Calculated properties

GaPdV6 (#200)
functional: GGA-PBEsol
energy of formation: -0.2 eV/atom

C4H10N4O2 (P21/c)
functional: r2SCAN+D3(BJ)
remark: doubtful
hole mass (harmonic mean over directions): 5.171 m_e

Sc6O (#162), -1.2% biaxial strain in the (0001) plane
functional: MS1
density of states within about 0.2 eV of the Fermi level: 1.441 states/eV per atom
energy relative to the unstrained cell: 3.842 meV/atom
mean in-plane stress, positive in tension: -1.683 GPa

Li2RaGeSe4 (I-42m)
functional: GGA-PBEsol
volume: 26 Å³/atom

Ge5Se7 (#12)
functional: r2SCAN+rVV10
calculated band gap: 0.0 eV

AlGaInSb3 (#8), +1.5% uniaxial strain along [001]
functional: r2SCAN meta-GGA
energy relative to the unstrained cell: 1.200 meV/atom
uniaxial stress, positive in tension: 0.837 GPa

L10 iron palladium, spins up-up-down
functional: r2SCAN meta-GGA
calculated band gap: 0.0 eV

AuRh5 (#123)
functional: GGA-PBEsol
energy of formation: 0.1 eV/atom

NiPdYBaO5 (#99)
functional: revTPSS
density of states within about 0.2 eV of the Fermi level: 0.282 states/eV per atom

Co2Ir2Ru3 (#166)
functional: GGA-PBEsol
volume: 13 Å³/atom

ordered Mg0.5Cd0.5O (#129)
functional: GGA-PBEsol
energy of formation: -1.8 eV/atom

TiHfSi2C4 (#156)
functional: r2SCAN-L
onset of strong absorption (10 per μm): 1.268 eV
reflectance at 589 nm: 30.94 %
refractive index at 589 nm: 3.341
extinction coefficient at 589 nm: 0.713
refractive index at 193 nm: 2.441
extinction coefficient at 193 nm: 2.253